formula; functional; remark; energy of adsorption from the free atom (negative for stable adsorption) [eV]
single Co adatom on Cu(111) with 0.25 ML Bi substituted into the top layer; RPBE; "the same calculation in r2SCAN+rVV10 missed its lab check on metal adatoms; the added element's arrangement is assumed"; -2.395
single Na_ad on Si(111) with all top-layer Si atoms singly H-terminated; r²SCAN+rVV10; "this method missed its lab check on metal adatoms; may depend on the cell and k-mesh"; -0.909